Cu2MgSiS4 in I-42m; PET-OMAD-S (machine-learned potential); shear modulus (Hill average) 28.26 GPa; Young's modulus (Hill average) 75.93 GPa; elastic constant C11 108.3 GPa; elastic constant C12 71.65 GPa; elastic constant C13 68.72 GPa; elastic constant C33 95.33 GPa
Al3La2Si in Pmm2; PBEsol; shear modulus (Hill average) 54.41 GPa; Young's modulus (Hill average) 130.8 GPa; Drude plasma energy (mean over directions) 2.992 eV; resistivity times mean free path, ρλ (mean over directions) 24.81 10⁻¹⁶ Ω m²; Poisson's ratio (Hill average) 0.202; longitudinal speed of sound in a polycrystal 5.650 km/s
AsNO in I212121; r2SCAN; shear modulus (Hill average) 30.03 GPa; Young's modulus (Hill average) 73.66 GPa; Poisson's ratio (Hill average) 0.227; longitudinal speed of sound in a polycrystal 4.660 km/s; transverse speed of sound in a polycrystal 2.771 km/s
lithium hexafluorotitanate in P-31m; PBEsol; shear modulus (Hill average) 39.23 GPa; Young's modulus (Hill average) 97.02 GPa; elastic constant C11 104.0 GPa; elastic constant C12 30.47 GPa; elastic constant C13 39.96 GPa
InNaRb2ICl3 in Pm; PBEsol; shear modulus (Hill average) 5.26 GPa; Young's modulus (Hill average) 13.98 GPa; highest zone-centre vibration of the computed cell 161.7 cm⁻¹; Poisson's ratio (Hill average) 0.329; longitudinal speed of sound in a polycrystal 2.506 km/s; transverse speed of sound in a polycrystal 1.265 km/s
HgCu2GeTe3Se in Cm; PET-MAD-S 1.6 (machine-learned potential); shear modulus (Hill average) 20.54 GPa; Young's modulus (Hill average) 54.42 GPa; highest zone-centre vibration of the computed cell 229.0 cm⁻¹; Poisson's ratio (Hill average) 0.325; longitudinal speed of sound in a polycrystal 3.477 km/s; transverse speed of sound in a polycrystal 1.771 km/s
PdCa2O4 in Cmmm; PBEsol; shear modulus (Hill average) 54.74 GPa; Young's modulus (Hill average) 139.6 GPa; Poisson's ratio (Hill average) 0.275; longitudinal speed of sound in a polycrystal 6.475 km/s; transverse speed of sound in a polycrystal 3.607 km/s
ScMgSe2 in R-3m; PET-OMat-S (machine-learned potential); shear modulus (Hill average) 38.72 GPa; Young's modulus (Hill average) 97.80 GPa; elastic constant C11 116.3 GPa; elastic constant C12 41.35 GPa; elastic constant C13 46.90 GPa; elastic constant C33 115.5 GPa